Ge2 N4 Si1 [P21/m] ((010) biaxial strain, ε = +3%) was studied in mBJ, where its electron band mass equals 0.35 m_0.

Ba2 H3 N1 O6 [P-62m] (under uniaxial strain of +2% in the [0001] direction, other dimensions fixed) was studied in PBEsol, where its electron band mass equals 3.44 m_0.

ordered In0.5Ga0.5S0.5Se0.5 [P-6m2] was studied in LDA, where its electron band mass equals 0.11 m_0.

Within PBE+D3(BJ), ordered Mg0.5Zn0.5SnO2 [P4/nmm] (at 2 GPa) (remark: doubtful) is found to have an electron band mass of 0.60 m_0.

Within LDA, a two-dimensional (2D) nanosheet of Ge1 In1 Sb1 Te4 (cell parameters taken from GeBiSbTe4) is found to have an electron band mass of 0.24 m_0.

Within optB86b-vdW, Br2 Ca4 N1 Sb1 [I-4m2] is found to have an electron band mass of 0.42 m_0.

Ga1 K1 O4 Sn1 [P63] was studied in PBEsol, where its electron band mass equals 0.37 m_0.

Within PBE+D3(BJ), ordered W0.5Mo0.5O2 [Cm] (at 2 GPa) (remark: doubtful) is found to have an electron band mass of 0.65 m_0.